Calculated properties

Crystal	Space group	System	Method	Remark	Mean of the two principal surface stresses (tension positive) [N/m]
La3Ni2In3	C2/m	(001) surface, ending in half a plane of In over La	r2SCAN	-	0.5
Al4 Br4 La5	#140	(001) surface, outermost layer a half layer of Br, subsurface Br	r2SCAN+rVV10	-	0.2
TbNbO4	C2/c	(110) surface, ending in TbO over O	r2SCAN	4f levels left out	1.4
boron disulfide (BS2)	#14	(001) surface, outermost layer BS2, subsurface BS2	r2SCAN+rVV10	-	0.0